Calculated properties

formula & space group & system & method & result \\
\hline
monoclinic ordered Ga0.75Al0.25As0.75Sb0.25 & Cm & uniaxial [001] strain of -0.8% & r²SCAN & distance from arsenic to the furthest atom in its first coordination sphere 2.490 Å; average lateral strain 0.182 % \\
orthorhombic ordered Zr0.25Ti0.75Si & Cmc2_1 & - & GGA-PBE & cell volume per atom 15.7 A^3/atom \\